[HSE06 on r2SCAN+rVV10 geometries] ZrO2 in the antipolar Pbca structure, dual-substituted on the cation sublattice with 6.25% Sc and 3.12% Mo, stress-free, one quasi-random Zr29Sc2MoO64 cell (remark: not checked against measurements): calculated electronic band gap (counting any defect levels) = 3.27 eV
[r2SCAN ΔSCF on HSE06 geometries] amorphous Al2O3 on an amorphous In3GaZn2O8 substrate, Zn atom (bonded to 4 O at 1.95 to 2.07 Å; 1.3 Å from the defect's centre; 0.7 Å into the amorphous In3GaZn2O8 from the interface) at an In vacancy with added 2 H (charge +1; 1.5 Å into the amorphous In3GaZn2O8 from the interface) in a stack (remark: atoms' shifts narrowly missed their lab check; one small model of the interface; includes a wider rearrangement of the stack): Zn 2p core-level shift relative to the same atom in the defect-free structure = 0.65 eV